Simulation summary

antipolar Pbca polymorph of ZrO<sub>2</sub> co-substituted with yttrium (3.12% of metal sites) and gadolinium (3.12% of metal sites) and compensated by oxygen vacancies (1.56% of oxygen sites), relaxed lattice parameters and positions (zero stress), one Zr<sub>30</sub>YGdO<sub>63</sub> SQS, no configurational averaging by HSE06 on r2SCAN+rVV10 geometries (remark: not checked against measurements) -> energy above the polar orthorhombic phase (Pca2_1) -2.8 meV per formula unit
Si(110) surface with each topmost Si atom bonded to one H atom, etch step (*Si)SiF3 + HCl(g) → *SiH + SiClF3(g) (HCl breaking the last Si-Si back bond; once the site has reacted with 2 HF), simulation cell of 1.25 nm² by HSE06-D3(BJ)//r2SCAN+rVV10 with a ωB97M-V cluster correction (remark: r2SCAN+rVV10 missed its lab check on barriers; a lower path may exist; may include the relief of strain in an etched pit) -> activation energy of the reverse reaction starting from the adsorbed products 5.17 eV
single Co interstitial in a-C:H with 36% H content, E<sub>F</sub> = E<sub>CBM</sub> − E<sub>g</sub>/2 by r²SCAN (remark: not checked against measurements; the glass is a bond-switching model; charge or spin leaves the guest in some cells) -> equilibrium charge state 0.00 e
monoclinic HfO2 [P21/c], Al on Hf's site next to Nb on Hf's site, charge +1, spin 1/2, about C1 symmetry, nucleus: O with 1 Al at 1.84 Å and 2 Hf at 2.04 to 2.14 Å, 2.65 Å from the atom with the most spin by DD-PBE0 on HSE06 geometries (remark: a lower, rearranged state exists) -> Fermi contact hyperfine coupling a<sub>iso</sub> of ¹⁷O -8.25 MHz, anisotropic part b of the ¹⁷O hyperfine interaction (A∥ = a<sub>iso</sub> + 2b) -7.96 MHz, nuclear quadrupole coupling constant of ¹⁷O -1.17 MHz, integrated spin magnetization in the atom's Voronoi volume 0.045 electrons
short-circuited W(110)/ZrO<sub>2</sub>(001)/W(110) capacitor with a polar Pca2_1 film, 8 cation planes thick, bcc W strained to fit the film, abrupt single-domain model, polarization counted from cubic fluorite, with 1/2 O removed and 1/2 N added for each outermost cation at its top interface, polarized away from the top interface by RPBE on r2SCAN+rVV10 geometries (remark: not checked against measurements) -> electric field across the film thickness (negative when opposing the polarisation) 2.4 MV/cm
alpha-Al2O3 [R-3c], Ga on Al's site next to a vacancy of O, net spin 0 μB at charge +2 and 1 μB at charge +1, in a metastable form at charge +1 by DD-r2SCAN (remark: one charge is never the lowest (negative U); such barriers missed their lab check, and real ones can be far lower) -> classical h⁺ capture barrier (CCD curve crossing, q<sub>initial</sub> = +1) 1.51 eV, Marcus hole-capture barrier, q = +1 1.36 eV
formation of RhF<sub>3</sub>* and F* from RhF<sub>4</sub>* on the Al/Rh-terminated RhAl(110) slab with C preadsorbed at an areal density of 7.9 nm⁻², in-plane cell area 1.01 nm² by optB88-vdW//rev-vdW-DF2 (remark: the same calculation in rev-vdW-DF2 missed its lab check on clean surfaces' barriers; the surface itself rearranges; a bond is so stretched that an adsorbate may be little more than its pieces; the layer rearranges into a lower form than its reference; an adsorbed state may be short-lived; the layer rearranges into a higher form than its reference, and a lower one may exist; the layer has a lower arrangement that the search missed; counts from the reactant's rearranged layer; may include a further rebuilding of the surface; the layer is metastable; no saddle was found on the path; further bonds break past the saddle) -> maximum of the proposed path's energy profile (separately adsorbed products set to zero) 2.01 eV
cubic Y2O3 [Ia-3], Ti on Y's site, on the Y site with 6 O neighbours at a mean 2.28 Å, net spin 0 μB at charge +1 and 1 μB at charge 0 by HISS (remark: such values missed their lab check) -> E<sub>em</sub> for electron capture at q = +1 (vertical, if radiative) 1.20 eV, vertical optical ionization energy, electron to the conduction band, initial charge state 0 3.95 eV
O-deficient, Ca-doped monoclinic Hf<sub>0.5</sub>Zr<sub>0.5</sub>O<sub>2</sub> (P21/c), 6.25% of cation sites holding Ca and 3.12% of O sites empty for charge neutrality, on a (001) polar-phase template at +2% epitaxial strain, in its own energetically favored orientation, one Hf<sub>15</sub>Zr<sub>15</sub>Ca<sub>2</sub>O<sub>62</sub> quasirandom configuration by r²SCAN (remark: not checked against measurements) -> film energy relative to the polar orthorhombic phase (Pca2_1) film -68.9 meV per formula unit
amorphous In-Ga oxide (In:Ga = 1:2), In atom (bonded to 6 O; 3.50 Å from the defect) at interstitial H (charge -1; as H on metal; nearest metals Ga at 1.6 Å, In at 2.5 Å, Ga at 2.7 Å, Ga at 2.8 Å and In at 3.5 Å) by r²SCAN (remark: not checked against measurements; a learned potential made the glass; usually not the lowest form at this charge; includes a lasting rearrangement of the glass; without the cell's charged background, about 0.2 eV higher per unit of positive charge; with the core hole its sign may differ) -> initial-state chemical shift of the In 1s binding energy from its mean in the defect-free film -0.68 eV, In 1s binding energy shift in the initial-state approximation, relative to the same atom without the defect 0.03 eV
alpha-AlF<sub>3</sub>, Al-site C by DD-RSH-CAM (remark: a further charge may be stable; this method missed its lab check) -> lowest charge state that is stable -5 e
surface reaction Al(CH<sub>3</sub>CH(CH<sub>2</sub>)CH<sub>3</sub>)2Cl(ads) → Al(CH<sub>3</sub>CH(CH<sub>2</sub>)CH<sub>3</sub>)Cl(ads) + CH<sub>3</sub>CH(CH<sub>2</sub>)CH<sub>3</sub>(ads) on RuAl(110) with mixed Al/Ru termination by optB88-vdW//rev-vdW-DF2 (remark: this method puts whole depositions too far uphill) -> reaction energy relative to isolated adsorbed species, without coadsorbate interactions -0.11 eV
O vacancy with added 2 F near the interface of La-doped HfO2/SiO2 on Si(001), interface 2 (first one between SiO<sub>2</sub> and HfO<sub>2</sub>), 0.2 Å into a-HfO<sub>2</sub> by r²SCAN (remark: one site in one model; not checked against measurements) -> binding energy of 2 F relative to free atoms (positive = bound), in charge state 0 before and after 12.12 eV
amorphous In-Ga-Zn oxide (In:Ga:Zn = 3:2:1), O atom (neighbours Ga at 1.87 Å (which has 4 O), Zn at 1.91 Å (3 O), In at 2.18 Å (5 O), In at 2.48 Å (6 O); 2.47 Å from the defect) at an O vacancy (charge +2; the missing O was bonded to 2 In, 1 Ga and 1 Zn; nearest metals In at 2.3 Å, In at 2.3 Å, Ga at 2.3 Å, Zn at 2.4 Å and Ga at 3.6 Å) by r2SCAN ΔSCF (remark: not checked against measurements; a learned potential made the glass; includes a lasting rearrangement of the glass; without the cell's charged background, about 0.2 eV higher per unit of positive charge) -> O 1s core-level binding energy shift relative to the O average in the defect-free film 1.43 eV
amorphous 2:1:2 indium-gallium-zinc oxide, O atom (bonded to 1 In, 1 Ga and 1 Zn; 3.01 Å from the defect) at interstitial H (charge +1; as a hydroxyl; nearest metals In at 2.6 Å, In at 2.7 Å, Ga at 2.7 Å, In at 2.8 Å and In at 3.0 Å) by HSE06 on r2SCAN geometries (remark: such values missed their lab check; a learned potential made the glass; the sign means little, as η is near 1) -> ¹⁷O quadrupole coupling constant (C_Q) -3.17 MHz
zircon-type ZrSiO<sub>4</sub>, P interstitial, under the most favourable growth conditions for the dopant, Δμ_P = 0 eV relative to the elemental phase by r2SCAN with HSE06 band edges (remark: a lower state may be missing; the guest may have taken a host atom's site; an unsure finite-size correction; not checked against measurements) -> defect formation energy ΔH<sub>D</sub>,q (q = +5, E<sub>F</sub> = E<sub>V</sub>) -9.89 eV
ferroelectric LiNbO3 [R3c], Au on Li's site by r2SCAN with HSE06 band edges (remark: spin-orbit coupling matters here, and is left out; less sure for a partly filled d or f shell; the host's gap is unsure) -> transition level (2+/0) above E<sub>v</sub> 2.46 eV, transition level (2+/0) below E<sub>c</sub> 2.58 eV
alpha-quartz SiO<sub>2</sub>, complex of Si-site C and Si-site Zr, most favourable atomic arrangement for each defect charge by HSE06 (remark: the supercell may bias an open shell's anisotropy; not checked against measurements) -> P<sub>min</sub> (q = +1, E<sub>F</sub> at VBM), lowest principal value of the elastic dipole tensor P<sub>ij</sub> (P > 0 for expansion) 0.0 eV, intermediate principal value of the elastic dipole tensor (positive = expansive) for charge state +1, Fermi level at the VBM 4.0 eV, largest principal value of the elastic dipole tensor in charge state +1 with the Fermi level at the VBM (positive for lattice expansion) 6.0 eV
wurtzite AlN [P63mc], Au on Al's site, charge +1, spin 3/2, about C3v symmetry, nucleus: Al with 4 N at 1.87 to 1.89 Å, 3.17 Å from the atom with the most spin, mean of 6 alike by HSE06 (remark: the isotropic part lacks core polarization) -> smallest-magnitude principal component of A(²⁷Al) -2.83 MHz, aluminum-27 A-tensor principal value ranked second by magnitude -4.04 MHz, principal ²⁷Al hyperfine coupling of largest magnitude -4.29 MHz
MoF<sub>6</sub>* → MoF<sub>5</sub>* + F* step on Si-terminated Mo<sub>3</sub>Si(110) at a CH<sub>3</sub> precoverage of 5.9 nm⁻², in-plane cell area 1.35 nm² by harmonic transition-state theory on rev-vdW-DF2 (remark: this method missed its lab check on clean surfaces' barriers; the layer rearranges into a higher form than its reference, and a lower one may exist; any barrier to entering the layer is left out; DFT didn't follow the whole path; may be too fast, as any rise to the separated fragments isn't counted) -> log10 of the reactive sticking coefficient at 300 °C, neglecting site blocking by the layer 0.0
distorted cubic TaN(100) without adsorbates, Si atom (bonded to 4 Cl, and to Ta of the surface) of intact adsorbed SiCl4, coverage 0.65 × 10¹⁴ cm⁻² by PBEsol ΔSCF on r2SCAN+rVV10 geometries (remark: not checked against measurements; the thin slab distorts; the surface is metastable, as it has a lower form; partly dissociated, with a bond stretched by over 18%; the slab is probably too thin, so it may be 0.4 eV off; at best metastable, as a reacted form is lower) -> shift in Si 2p3/2 core ionisation energy (binding energy plus adsorbate-free surface work function) relative to silicon attached to 4 Cl in SiCl<sub>4</sub> gas -4.69 eV
amorphous 2:3:1 indium-gallium-zinc oxide, O atom (bonded to 1 In and 2 Ga; 2.37 Å from the defect) at interstitial H (charge -1; as H on metal; nearest metals Ga at 1.5 Å, Ga at 2.5 Å, Ga at 2.7 Å, In at 2.9 Å and In at 3.2 Å) by r²SCAN (remark: not checked against measurements; a learned potential made the glass; usually not the lowest form at this charge; without the cell's charged background, about 0.2 eV higher per unit of positive charge; with the core hole its sign may differ) -> initial-state chemical shift of the O 1s binding energy from its mean in the defect-free film 0.02 eV, O 1s binding energy shift in the initial-state approximation, relative to the same atom without the defect -0.05 eV
4H-SiC [P6<sub>3</sub>mc, hexagonal], complex of C-site N and a N interstitial, at a cubic (k) C lattice site, total spin moment 0 μB in the +2 charge state and 1 μB in the +1 charge state by HSE06 + one-dimensional multiphonon theory (remark: the pair isn't bound at some charges; such values missed their lab check badly, and real capture can be far faster) -> direct non-radiative multiphonon capture cross-section for holes at 300 K, defect initially in charge state +1 6.8e-18 cm², direct non-radiative multiphonon capture cross-section for holes at 150 K, defect initially in charge state +1 1.2e-18 cm², direct non-radiative multiphonon capture cross-section for holes at 450 K, defect initially in charge state +1 1.4e-17 cm², hole trapping coefficient at 300 K via direct multiphonon emission, trap charge state +1 prior to capture 6.2e-11 cm³/s, activation energy of the hole capture cross section near 300 K for charge state +1 0.05 eV
gas-phase reaction MoH2Cp2 + cyclo[CH2SiH2CH2SiH2] → MoH(CH2SiH2CH2SiH3)Cp2, second reactant: a molecular model of a carbosilane ring of two Si; surface modeled: a low-k organosilicate by transition-state theory with Eckart tunneling on ωB97M-V//ωB97X-D3(BJ) (remark: not checked against measurements) -> base-10 logarithm of the limiting high-pressure rate constant k<sub>∞</sub> in cm³ molecule⁻¹ s⁻¹ at 100 °C -49.4, base-10 logarithm of the limiting high-pressure rate constant k<sub>∞</sub> in cm³ molecule⁻¹ s⁻¹ at 200 °C -42.0, base-10 logarithm of the limiting high-pressure rate constant k<sub>∞</sub> in cm³ molecule⁻¹ s⁻¹ at 300 °C -37.2, base-10 logarithm of the limiting high-pressure rate constant k<sub>∞</sub> in cm³ molecule⁻¹ s⁻¹ at 400 °C -33.7
PtSSe (S-Pt-Se from the bottom) on SnS<sub>2</sub> bilayer with the SnS<sub>2</sub> layer on AbC and the PtSSe layer on BcA sites, site order bottom to top, uppercase = anion, coherently strained layers by LDA (remark: not checked against measurements) -> valence band maximum with respect to the top-surface vacuum level -5.503 eV, vacuum-aligned CBM (top-side vacuum reference) -4.764 eV
HfZrO4 [Pc], Al on Zr's site next to a vacancy of O, polar orthorhombic phase, Hf and Zr in alternate (001) planes, charge 0, spin 1/2, on the O site with 2 Hf and 2 Zr at a mean 2.19 Å, about C1 symmetry, nucleus: Zr with 6 O at 2.04 to 2.24 Å, with the most spin by HSE06 (remark: not checked against measurements) -> quadrupole interaction constant eQV_zz/h for zirconium-91 -46.0 MHz, quadrupolar asymmetry parameter η<sub>Q</sub> 0.37
reaction Fe(CO)<sub>4</sub>(PF<sub>3</sub>)(g) + e⁻ → Fe(CO)<sub>3</sub>(PF<sub>3</sub>)⁻(g) + CO(g) by PBE0-D3(BJ)//ωB97X-D3(BJ) (remark: not checked against measurements; the double hybrid and the other functionals disagree) -> thermochemical threshold at 0 K -0.76 eV
tetragonal HfO<sub>2</sub>:Y,V (P42/nmc, 3.12% Y and 3.12% V relative to all cations), relaxed lattice parameters and positions (zero stress), one Hf<sub>30</sub>YVO<sub>64</sub> SQS, no configurational averaging by r²SCAN (remark: not checked against measurements; the tetragonal cell is distorted, and is tetragonal only on average) -> theoretical band-gap energy (counting any defect levels) 2.66 eV
gaseous La(iPr-fmd)2, name: bis(N,N'-diisopropylformamidinato)lanthanum by G0W0@ωB97X-D3(BJ)//ωB97X-D3(BJ) (remark: not checked against measurements) -> IE of occupied level 7, numbered from the top with degenerate levels merged 10.9 eV, IE of occupied level 8, numbered from the top with degenerate levels merged 11.5 eV, IE of occupied level 9, numbered from the top with degenerate levels merged 12.1 eV, IE of occupied level 10, numbered from the top with degenerate levels merged 12.2 eV, IE of occupied level 11, numbered from the top with degenerate levels merged 12.4 eV, IE of occupied level 12, numbered from the top with degenerate levels merged 12.7 eV
amorphous In-Zn oxide (In:Zn = 1:2), O atom (bonded to 2 In and 3 Zn; 3.95 Å from the defect) at interstitial H (charge +1; as a hydroxyl; nearest metals Zn at 2.4 Å, Zn at 2.5 Å, Zn at 2.5 Å, In at 2.6 Å and Zn at 2.6 Å) by LAK on r2SCAN geometries (remark: such values missed their lab check; a learned potential made the glass) -> ¹⁷O quadrupole coupling constant (C_Q) -1.77 MHz
a Si dangling bond (backed by three C) near the interface of SiO2 on the polar faces of 4H-SiC, 0.8 Å into the 4H-SiC from interface 1, the Si face, (0001), of 4H-SiC against SiO2, total charge 0, reaction: Si-H + H′2 → Si-H′ + HH′ by r2SCAN + harmonic transition-state theory (remark: one path at one site in one model; an end point may not be fully relaxed; the reactants have a lower arrangement; only H's modes are counted; no tunnelling; the same calculation in HSE06 missed its lab check) -> forward kinetic isotope effect, k<sub>H</sub>/k<sub>D</sub>, at 125 °C 2.4, forward kinetic isotope effect, k<sub>H</sub>/k<sub>D</sub>, at 400 °C 2.0
rutile TiO<sub>2</sub> [P4<sub>2</sub>/mnm, tetragonal], Ti-site Os, charge +3, spin 1/2, about D2h symmetry, nucleus: O with 1 Os at 1.84 Å and 2 Ti at 2.14 to 2.15 Å, 1.84 Å from the atom with the most spin, mean of 2 alike by HSE06 -> smallest-magnitude principal value of the ¹⁷O hyperfine tensor 0.86 MHz, ¹⁷O HFC principal value A<sub>ii</sub> (second largest in magnitude) -1.76 MHz, ¹⁷O HFC principal value A<sub>ii</sub> (greatest in magnitude) 6.32 MHz, core contribution to the ¹⁷O Fermi contact term -3.34 MHz